MACE-MPA-0 (machine-learned potential) run on MoN in P63/mmc, (11-20) surface, 7.1 Å film finished: surface energy per unit area = 2.03 J/m^2
PBE run on trigonal ZnSiN₂ (zinc silicon nitride) in #156, (112̄0) surface plane, 7.6 Å film (remark: doubtful: it includes the strain energy of another functional's geometry) finished: surface energy per unit area = 0.94 J/m^2